Calculated properties

At the DFT (r2SCAN) level, an O atom (bonded to 1 In, 1 Ga and 2 Zn; 2.71 Å from the defect) at interstitial H (charge -1; as H on metal; nearest metals In at 1.7 Å, Ga at 2.4 Å, In at 2.6 Å, In at 3.1 Å and In at 3.2 Å) in am-InGaZnO4 (remark: not checked against measurements; a learned potential made the glass; usually not the lowest form at this charge; without the cell's charged background, about 0.2 eV higher per unit of positive charge; with the core hole its sign may differ) shows an initial-state O 1s binding-energy shift (relative to its element's mean in the defect-free film) of -0.51 eV and an initial-state O 1s binding-energy shift (relative to the same atom without the defect) of -0.42 eV.